Computed values

- CsRbCdPb (space group Ama2): HSE Cs$_{2}$CdPb–Rb$_{2}$CdPb mixing energy (Cmcm endmembers as reference) 2.741 meV/atom